DFT results

At the RPBE//rev-vdW-DF2 level, CH2CCHC(CH)O(a) → CH2CCHCO(a) + CH(a), RuAl(110), Al/Ru termination shows a forward activation barrier from the adsorbed reactant of 0.50 eV.
At the r2SCAN+rVV10 level, Ru_i in GaSb (gallium antimonide) (remark: the guest may have taken a host atom's site) shows a nearest-neighbor Ru-Ga distance (charge state +2) of 2.45 Å.